Ag in the Σ5 (001) twist grain boundary of BCC Mo, solute swapped for a Mo atom 0.4 Å from the plane of the boundary, one per 0.99 nm² of boundary area
functional: r2SCAN meta-GGA
remark: this method missed its lab check
segregation energy from a substitutional site in bulk Mo (negative if bound): -0.80 eV